Compound  Case  Method  d_min(N–Ru), adsorbate N to surface Ru [Å]  d_min(O–Ru), adsorbate O to surface Ru [Å]  Intramolecular N–N bond length of the adsorbed species [Å]  Internal N-O bond length of the adsorbate [Å]
N₂O adsorbed on Ru(0001) already carrying 2.0 CH₂CHCHCH₂ adsorbates per square nanometre  supercell area of 1.02 nm²  rev-vdW-DF2  2.00  2.11  1.37  1.38